DFT results

r²SCAN gives Al<sub>7</sub>CsGe<sub>2</sub>Si<sub>9</sub>Th<sub>6</sub> [P-6m2, #187] an E<sub>form</sub> of -0.48 eV atom⁻¹.

r²SCAN gives Ag<sub>27</sub>In<sub>4</sub>P [Pm-3m, #221] an E<sub>form</sub> of 0.00 eV atom⁻¹.